DFT results

| Crystal | Theory | Remark | Adsorption energy relative to the free atom (negative = bound) [eV] |
|---|---|---|---|
| a single Ag adatom on Pt(100) | DFT (PBEsol) | the same calculation in r2SCAN+rVV10 missed its lab check on metal adatoms | -3.411 |